an S vacancy with added N near the interface of amorphous Al2O3 on monolayer MoS2, 1.5 Å into the monolayer MoS2 from interface 1 / HISS (remark: one site in one model; not checked against measurements) / E_pass with N2 molecules, E_F at midgap of monolayer MoS2, negative means exothermic: -0.97 eV / passivation reaction energy (negative if exothermic) from NH3, releasing 3/2 H2 (Fermi level at mid-gap of monolayer MoS2): 0.26 eV